Crystal	Case	Functional	Remark	Result
a-In–Ga–Zn–O with cation ratio In:Ga:Zn = 1:3:6	O atom (bonded to 1 Ga and 3 Zn; 3.57 Å from the defect) at an O vacancy with one H 3.6 Å away (charge -1; as H on metal; the missing O was bonded to 4 Zn; the metals nearest to the vacant site are Zn at 1.6 Å, In at 1.6 Å, Zn at 1.9 Å, Zn at 3.3 Å and Zn at 3.5 Å)	r²SCAN	such values missed their lab check; a learned potential made the glass; metals trap two of the electrons, and in HSE06 such forms are almost never as stable as charge +1	¹⁷O quadrupolar coupling constant C_Q 1.85 MHz; η (EFG) 0.53
hexafluoroacetylacetone (enol) adsorbed on GaN(0001), with NH2 on three in four of the top Ga atoms and NH3 on the rest	adsorbed without dissociation, 0.95/nm²	rev-vdW-DF2//r²SCAN+rVV10	not checked against measurements; the slab has an unscreened polarization field; at best metastable, as a reacted form is lower in r2SCAN+rVV10	energy of adsorption, negative when adsorption is favorable -0.54 eV